Computed values

* tetragonal silver indium selenide, uniaxial [110] strain of -1.5%: HSE06 calculated E_g (direct) 0.968 eV, elastic strain energy 0.869 meV atom⁻¹, σ (uniaxial, tension positive) -0.651 GPa; vs observed: unstrained AgInSe2 (chalcopyrite, I-42d): band gap = 1.24 eV
* LiCaP (No. 187), in the LiSrP lattice: MS2 calculated E_g (direct) 1.590 eV